Computed values

| compound | case | method | remark | result |
|---|---|---|---|---|
| Ir(acac) + HCl → IrH(acac)Cl (oxidative addition, gas phase) | acac: acetylacetonate | ωB97X-D3(BJ) | - | Cl-H distance (broken bond, in the product) 2.69 Å; Cl-H Mayer bond order (broken bond, in the product) 0.00; Ir-Cl distance (new bond in the product) 2.23 Å; Ir-Cl Mayer bond order (new bond in the product) 0.99; Ir-H distance (new bond in the product) 1.54 Å; Ir-H Mayer bond order (new bond in the product) 0.96 |
| vapor-phase conversion of RhCl3 into RhHCl4 via HCl oxidative addition | - | ωB97X-D3(BJ) | - | Cl-H distance (reacting bond in the second reactant) 1.28 Å; Cl-H Mayer bond order (reacting bond in the second reactant) 0.99; Hirshfeld charge on the Cl in the second reactant -0.13 e |
| gas-phase oxidative addition RhCp(CO) + HCl → RhHCpCl(CO) | - | ωB97X-D3(BJ) | - | Cl-H distance (broken bond, in the product) 2.65 Å; Cl-H Mayer bond order (broken bond, in the product) 0.00; Rh-Cl distance (new bond in the product) 2.32 Å; Rh-Cl Mayer bond order (new bond in the product) 0.86; Rh-H distance (new bond in the product) 1.53 Å; Rh-H Mayer bond order (new bond in the product) 0.86 |
| transition state for gas-phase oxidative addition of HCl to PtCl2(CO) to give PtHCl3(CO) | singlet path | ωB97X-D3(BJ) | - | Cl-H distance (breaking bond) 1.84 Å; Cl-H Mayer bond order (breaking bond) 0.28; Pt-Cl distance (forming bond) 2.33 Å; Pt-Cl Mayer bond order (forming bond) 0.70; Pt-H distance (forming bond) 1.56 Å; Pt-H Mayer bond order (forming bond) 0.70 |
| activated complex through which HCl oxidatively adds to Co(CO)$_3$ in the gas phase to yield CoHCl(CO)$_3$ | on the doublet surface | ωB97X-D3(BJ) | - | Cl-H distance (breaking bond) 1.30 Å; Cl-H Mayer bond order (breaking bond) 0.89; Co-Cl distance (forming bond) 2.46 Å; Co-Cl Mayer bond order (forming bond) 0.33; Co-H distance (forming bond) 2.20 Å; Co-H Mayer bond order (forming bond) 0.07 |
| the transition state of the gas-phase oxidative addition RhCl(PF3)2 + HCl → RhHCl2(PF3)2 | singlet path | ωB97X-D3(BJ) | - | Cl-H distance (breaking bond) 1.70 Å; Cl-H Mayer bond order (breaking bond) 0.37; Rh-Cl distance (forming bond) 2.36 Å; Rh-Cl Mayer bond order (forming bond) 0.66; Rh-H distance (forming bond) 1.59 Å; Rh-H Mayer bond order (forming bond) 0.61 |
| formation of PtH(CH$_3$)$_2$Cl(CO) from Pt(CH$_3$)$_2$(CO) and HCl by gas-phase oxidative addition | - | ωB97X-D3(BJ) | a species has a lower, rearranged form | Cl-H distance (broken bond, in the product) 3.68 Å; Cl-H Mayer bond order (broken bond, in the product) 0.06; Pt-Cl distance (new bond in the product) 2.34 Å; Pt-Cl Mayer bond order (new bond in the product) 0.72; Pt-H distance (new bond in the product) 1.53 Å; Pt-H Mayer bond order (new bond in the product) 0.82 |
| the gas-phase abstraction SiH2I2 + Cl → SiHI2 + HCl | - | ωB97X-D3(BJ) | - | Cl-H distance (new bond in the second product) 1.28 Å; Cl-H Mayer bond order (new bond in the second product) 0.99; Hirshfeld charge on the Cl in the second product -0.13 e |
| formation of PtH(CH$_3$)$_2$Cl(CO)$_2$ from Pt(CH$_3$)$_2$(CO)$_2$ and HCl by gas-phase oxidative addition | - | ωB97X-D3(BJ) | the path may end in a higher isomer of the product | Cl-H distance (broken bond, in the product) 3.98 Å; Cl-H Mayer bond order (broken bond, in the product) 0.13; Pt-Cl distance (new bond in the product) 2.43 Å; Pt-Cl Mayer bond order (new bond in the product) 0.64; Pt-H distance (new bond in the product) 1.56 Å; Pt-H Mayer bond order (new bond in the product) 0.81 |
| gas-phase oxidative addition WCp2 + HCl → WHCp2Cl | - | ωB97X-D3(BJ) | - | Cl-H distance (broken bond, in the product) 2.73 Å; Cl-H Mayer bond order (broken bond, in the product) 0.00; W-Cl distance (new bond in the product) 2.45 Å; W-Cl Mayer bond order (new bond in the product) 0.83; W-H distance (new bond in the product) 1.69 Å; W-H Mayer bond order (new bond in the product) 0.88 |
| gaseous HCl | - | PBE0-D3(BJ) | - | Cl-H distance 1.28 Å |
| vapor-phase conversion of IrCl(CO)2 into IrHCl2(CO)2 via HCl oxidative addition | - | ωB97X-D3(BJ) | - | Cl-H distance (broken bond, in the product) 2.96 Å; Cl-H Mayer bond order (broken bond, in the product) 0.03; Ir-Cl distance (new bond in the product) 2.30 Å; Ir-Cl Mayer bond order (new bond in the product) 0.80; Ir-H distance (new bond in the product) 1.53 Å; Ir-H Mayer bond order (new bond in the product) 0.92 |
| reactant complex of the gas-phase oxidative addition Rh(acac)(CO) + HCl → RhH(acac)Cl(CO) | singlet; acac: acetylacetonate | ωB97X-D3(BJ) | - | Cl-H distance (bond that the reaction breaks) 1.30 Å; Cl-H Mayer bond order (bond that the reaction breaks) 0.92; Rh-Cl distance (bond that the reaction forms) 2.39 Å; Rh-Cl Mayer bond order (bond that the reaction forms) 0.46; Rh-H distance (bond that the reaction forms) 2.68 Å; Rh-H Mayer bond order (bond that the reaction forms) 0.00 |
| the reactant complex of the gas-phase oxidative addition Ir(C2H4)(acac) + HCl → IrH(C2H4)(acac)Cl | singlet; acac: acetylacetonate | ωB97X-D3(BJ) | - | Cl-H distance (bond that the reaction breaks) 1.29 Å; Cl-H Mayer bond order (bond that the reaction breaks) 0.93; Ir-Cl distance (bond that the reaction forms) 2.35 Å; Ir-Cl Mayer bond order (bond that the reaction forms) 0.49; Ir-H distance (bond that the reaction forms) 2.80 Å; Ir-H Mayer bond order (bond that the reaction forms) 0.00 |
| transition state of the gas-phase oxidative addition Rh(C2H4)2(acac) + HCl → RhH(C2H4)2(acac)Cl | singlet path; acac: acetylacetonate | ωB97X-D3(BJ) | - | Cl-H distance (breaking bond) 1.67 Å; Cl-H Mayer bond order (breaking bond) 0.39; Rh-Cl distance (forming bond) 2.47 Å; Rh-Cl Mayer bond order (forming bond) 0.58; Rh-H distance (forming bond) 1.59 Å; Rh-H Mayer bond order (forming bond) 0.54 |
| reactant complex for gas-phase oxidative addition of HCl to Ru(C$_6$H$_6$) to give RuH(C$_6$H$_6$)Cl | spin triplet | ωB97X-D3(BJ) | - | Cl-H distance (bond that the reaction breaks) 1.29 Å; Cl-H Mayer bond order (bond that the reaction breaks) 0.94; Ru-Cl distance (bond that the reaction forms) 2.48 Å; Ru-Cl Mayer bond order (bond that the reaction forms) 0.36; Ru-H distance (bond that the reaction forms) 3.11 Å; Ru-H Mayer bond order (bond that the reaction forms) 0.00 |